{"compound": "Sr2ZnO3", "space_group": "Immm, No. 71", "method": "PBEsol", "remark": "without LO-TO splitting", "ω_max(Γ) [cm-1]": 527}